{"formula": "melt-quenched amorphous InGaZnO4 (quench rate 270 K/ps)", "case": "O atom (bonded to 2 In, 1 Ga and 1 Zn; 3.04 Å from the defect) at interstitial H (charge -1; as a hydroxyl; nearest metals Zn at 2.4 Å, Ga at 2.4 Å, Ga at 2.5 Å, In at 2.7 Å and Zn at 2.7 Å)", "xc": "DFT (r2SCAN)", "remark": "such values missed their lab check; a learned potential made the glass; the structure isn't a minimum in HSE06; it may ionize in a larger cell; metals trap two of the electrons, and in HSE06 such forms are almost never as stable as charge +1", "quadrupole coupling C_Q of ¹⁷O [MHz]": 2.33, "field-gradient asymmetry η": 0.82}